Computed values

MnTa₄S₈ (manganese tantalum sulfide) (P6₃/mmc) | r2SCAN | electrons per atom (filled shells, Mn 3d) 5.3 | band centre from the Fermi level (filled shells, Mn 3d) -3.32 eV | electrons per atom (filled shells, Ta 5d) 3.9 | electrons per atom (filled shells, S 3p) 4.5 | band centre from the Fermi level (filled shells, S 3p) -3.88 eV
La-Pd-Zn-Al compound La₂Pd₄ZnAl₃ (P-4m2) | r2SCAN | plasma frequency 4.02 eV | rms Fermi velocity 4.12 ×10⁵ m/s | resistivity times mean free path 13.8 ×10⁻¹⁶ Ω m² | lowest plasma frequency 2.67 eV | highest plasma frequency 4.54 eV | resistivity times mean free path along best axis 10.6 ×10⁻¹⁶ Ω m²
Ca-Mg-Au-Zn compound CaMgAuZn (F-43m) | r2SCAN | interband ε2 (0.5 eV) 106 | interband ε2 (0.75 eV) 63 | interband ε2 (1 eV) 25 | interband ε2 (1.25 eV) 12 | interband ε2 (1.5 eV) 7.8 | interband ε2 (2 eV) 4.2
ZnSr₂Ge₂Si (P6₃/mmc) | r2SCAN (remark: metallic, and in good metals electrons carry most of the heat) | bulk over shear modulus 1.40 | longitudinal sound speed 4.72 km/s | transverse sound speed 2.86 km/s | mean sound speed 3.16 km/s | Debye temperature 324 K | minimum lattice thermal conductivity 0.69 W/(m K)
C15H16INO (P-1) | r²SCAN+rVV10 | energy above hull 191 meV/atom | cohesive energy 4.85 eV/atom | density 1.71 g/cm³ | formation energy with spin-orbit coupling -0.085 eV/atom
Sr-Ni-Zn-Ga compound Sr₂NiZn₃Ga₄ (P-4m2) | r2SCAN | absorption of a small sphere in water (400 to 700 nm) 20 μm²/μm³ | absorption of a small sphere in water (700 to 1350 nm) 5.1 μm²/μm³
K₂BaPuO₄ (potassium barium plutonium oxide) (P2/m) | r2SCAN | mean electron mass 2.10 m_e
Sr₃InN (strontium indium nitride) (Pm-3m) | r²SCAN+rVV10 | largest spin moment within a sphere 0.49 μB
Mn-Co-Pt-Al compound MnCoPtAl (F-43m) | r2SCAN | nearest neighbours (Co–Al) 2.58 Å | nearest neighbours (Mn–Co) 2.58 Å | nearest neighbours (Mn–Pt) 2.58 Å
Zr6RhBi (Pm-3) | r2SCAN | elastic constant (C11) 192 GPa | elastic constant (C12) 71.4 GPa | elastic constant (C44) 17.4 GPa
Nb₂PtS₅ (niobium platinum sulfide) (C2/m) | r2SCAN | resistivity times mean free path along worst axis 488 ×10⁻¹⁶ Ω m²
La-Rh-Al compound La₂RhAl (Amm2) | r2SCAN | volume 26.2 Å³/atom
NiTa₄Te₄ (nickel tantalum telluride) (Pbam) | r²SCAN+rVV10 | states at Fermi level with spin-orbit coupling 0.75 per eV per atom
Mg-Hf-Ni-Ir compound MgHfNiIr (F-43m) | r2SCAN | states at Fermi level with spin-orbit coupling 0.53 per eV per atom | cohesive energy with spin-orbit coupling 5.30 eV/atom
Ca2GaIrO6 (C2/m) | r2SCAN | elastic constant (C11) 277 GPa | elastic constant (C12) 123 GPa | elastic constant (C13) 167 GPa | elastic constant (C22) 282 GPa | elastic constant (C23) 121 GPa | elastic constant (C33) 286 GPa
Zr-Ru compound Zr₂Ru (P4/mmm), 99Ru Mössbauer parameters | r2SCAN | isomer shift against Ru metal (Ru) -0.04 mm/s | quadrupole coupling (Ru) -0.04 mm/s | field gradient Vzz (Ru) -0.56 ×10²¹ V/m² | field gradient's asymmetry (Ru) 0.00
BaCaMnTe3 (Pnma) | r²SCAN+rVV10 | energy of formation -1.48 eV/atom
Gd-Ru compound Gd₃Ru (Pnma) | r2SCAN | electrons per atom (filled shells, Gd 5d) 2.1 | band centre from the Fermi level (filled shells, Gd 5d) -1.62 eV | electrons per atom (filled shells, Gd 4f) 7.0 | band centre from the Fermi level (filled shells, Gd 4f) -5.31 eV | electrons per atom (filled shells, Ru 4d) 7.5 | band centre from the Fermi level (filled shells, Ru 4d) -2.04 eV
PtSnSb (platinum tin antimonide) (P2₁/c) | r2SCAN | interband ε2 (0.5 eV) 33 | interband ε2 (0.75 eV) 14 | interband ε2 (1 eV) 9.2 | interband ε2 (1.25 eV) 11 | interband ε2 (1.5 eV) 17 | interband ε2 (2 eV) 20
Pr₄Mg₇Ge₆ (praseodymium magnesium germanide) (C2/m) | r2SCAN | mean Bader charge (Pr) 1.37 e | mean Bader charge (Mg) 1.48 e | mean Bader charge (Ge) -2.64 e
Tm5In3 (P63/mcm) | r2SCAN | states at the Fermi level per eV per atom of its element (Tm 5d) 1.18 | states at the Fermi level per eV per atom of its element (In 5s) 0.022 | states at the Fermi level per eV per atom of its element (In 5p) 0.81
Ba-Pt-Ag-In compound Ba₂Pt₃AgIn₄ (P-4m2) | r2SCAN | mean Bader charge (Ba) 1.32 e | mean Bader charge (Pt) -1.30 e | mean Bader charge (Ag) -0.45 e | mean Bader charge (In) 0.43 e
Ni-Cu-Al compound Ni₂CuAl₃ (P4/mmm) | r2SCAN | interband ε2 (3 eV) 13 | interband ε2 (5 eV) 9.7
Ni₃AlGe (nickel aluminum germanide) (P-1) | r2SCAN | absorption of a small sphere in water (400 to 700 nm) 18 μm²/μm³ | absorption of a small sphere in water (700 to 1350 nm) 5.6 μm²/μm³